DFT results

Calculations on a (0001)-oriented surface of ilmenite-type TiNiO3 (t_film = 18.1 Å) with PBEsol yield a calculated bandgap of 0.00 eV.

With PBE, we obtain for an ultrathin sheet of CaH2O2 a VBM depth below vacuum of 4.90 eV.

With LDA, we obtain for a neutral boron antisite on the phosphorus site in wurtzite BP (supercell size: 36 atoms) (remark: doubtful) a M_tot per cell of 0.246 Bohr magnetons and a maximum local spin moment of 0.027 Bohr magnetons.

Calculations on nitrogen incorporated on the oxygen sublattice (site 2 of 7) in InScSiGeO7 (P1) (1 of 21 replaced) with r²SCAN (remark: doubtful: it includes the strain energy of another functional's geometry) yield a substitution energy of 4.85 eV.